Q: What does RPBE on rescaled PBEsol geometries give for a freestanding 1 nm (111) film of nickel (Ni) (Fm-3m, cubic) (number of atomic layers: 5, T: 300 K, transport axis: [10-1]) (remark: not checked against measurements)?
A: The width-normalised Sharvin conductance G_Sh/W is 20.7 G₀/nm, the ballistic conductance normalised to cross-sectional area is 1.56 ×10¹⁵ S/m², the area-normalized ballistic conductance relative to bulk is 0.896, the ratio of electrical conductivity to that of the bulk for a common constant relaxation time is 0.881 and the percentage of ballistic conductance carried by majority-spin electrons is 33 %.

Q: What does ωB97M-V/SMD//B3LYP-D4 give for the second transition state in the aqueous cleavage of the Si-H bond of Si(SiH3)(OH)2-H (a cluster model of silicon) by F⁻ with NH4⁺ (3 further explicit waters, etchant at 1 mol/L, its parts already together, associative path; at this point: Si-H breaks and H transfer)?
A: The Wiberg index of the scissile Si–H bond to the leaving group is 0.25, the charge of the central Si in Knizia's intrinsic atomic orbital scheme is 1.48 e and the net atomic charge of the leaving H from IAO population analysis is -0.31 e.

Task: estimate the r²SCAN result for V_O + N near the interface of a-Al₂O₃ on a-InGaZnO₄ (d_int = 0.2 Å (in a-InGaZnO₄, from interface #1)) (remark: one site in one model; the glass itself may hold the carrier; the defect moves or rebonds away from this site; includes a wider rearrangement of the stack; its depth differs with its charge; the same calculation in HSE06 missed its lab check).
Answer: ε(+5/0) − E_VBM, a-InGaZnO₄ 1.32 eV and ε(+4/-1) − E_VBM, a-InGaZnO₄ 1.16 eV

Q: What does r²SCAN-D4//ωB97X-D3(BJ) give for gaseous Re(N(CH3)2)Cl4 (remark: the singlet is spin-contaminated, so the true gap may be twice this; strong spin-orbit coupling is left out)?
A: The singlet–triplet splitting E(S) − E(T) is 33.8 kJ/mol.

Q: What does HSE give for the (Na_Mg–N_O) defect complex in rock-salt magnesium oxide (lowest formation energy configuration for each q) (remark: not checked against measurements)?
A: The (0/+3) transition level above the valence band is 0.79 eV, the pressure dependence of the (+3/0) level above E_V, d(E_T − E_V)/dP is -36 meV/GPa and the pressure dependence of the (+3/0) level depth below E_C, d(E_C − E_T)/dP is 100 meV/GPa.

Task: estimate the LDA result for rutile-type TiO₂ with 1 substitutional Dy on the Ti sublattice and 1 interstitial H per 16-formula-unit cell (lowest in energy of the arrangements tried, relaxed to σ_ij = 0, P1 space group, indexed on the ideal rutile cell with a ≤ b) (remark: the same calculation in PBEsol on the r2SCAN+rVV10 structure missed its lab check; the rutile cell can't hold a distortion that may lower it).
Answer: ion-clamped dielectric constant in the a direction 6.96, ion-clamped dielectric constant along b 6.98 and ε_∞ along c 8.14

Task: estimate the r²SCAN+rVV10 result for one Cl2 molecule in organosilicate glass (SiCOH) with one methyl group to each Si (modelled as Si22C22O33H66) (at one cell's lowest site, centred 1.9 Å from the nearest atom of the undisturbed glass, closest contact Cl to H 2.66 Å, at rest) (remark: the glass is a bond-switching model; for the intact gas, which may also react with the glass).
Answer: net Bader charge on the molecule -0.02 e, intramolecular bond distance 1.989 Å, maximum displacement magnitude among the glass matrix atoms 1.28 Å and ΔE_strain of the amorphous host 0.17 eV

Q: What does r²SCAN+rVV10 give for the reaction HCl(g) → Cl* + H* (dissociative adsorption) at the two atoms of one dimer (bare As and bare As) on clean InAs(001) with the β2(2×4) reconstruction (top dimer, 2.96 nm² surface cell) (remark: not checked against measurements)?
A: The reactant adsorption energy (negative if bound) is -0.35 eV and the energy of reaction, from isolated reactants to product is 0.50 eV.